Computed values

Within r2SCAN, Y2MnGe2 in C2/m is found to have a shortest Mn–Ge bond length of 2.50 Å, a closest Ge–Ge contact distance of 2.59 Å and a shortest Y–Ge bond length of 2.95 Å. Within r2SCAN+rVV10, VSbS4 in C2/m is found to have a shortest V–S bond length of 2.43 Å and a shortest Sb–S bond length of 2.52 Å. ZrPd in Cmcm was studied in r2SCAN, where its shortest Zr–Pd bond length equals 2.80 Å. AmZr2F11 in Ibam was studied in r2SCAN, where its shortest Zr–F bond length equals 2.04 Å and its shortest Am–F bond length equals 2.37 Å. Within r2SCAN, La4RuPd in C2/c is found to have a shortest La–Ru bond length of 2.64 Å and a shortest La–Pd bond length of 2.95 Å. Within r2SCAN, Hf3Pd4Bi2Sb2 in I-42m is found to have a shortest Pd–Sb bond length of 2.68 Å, a shortest Hf–Pd bond length of 2.70 Å and a shortest Pd–Bi bond length of 2.82 Å. Within r2SCAN, Mg2Zr2CuAgAu2 in P-4m2 is found to have a shortest Zr–Au bond length of 2.82 Å, a shortest Zr–Cu bond length of 2.82 Å, a shortest Mg–Au bond length of 2.86 Å, a shortest Mg–Cu bond length of 2.86 Å and a shortest Mg–Ag bond length of 2.87 Å. Within r2SCAN, Rb2Sr(SeO3)2 in R-3m is found to have a shortest Se–O bond length of 1.70 Å, a shortest Sr–O bond length of 2.51 Å and a shortest Rb–O bond length of 3.01 Å.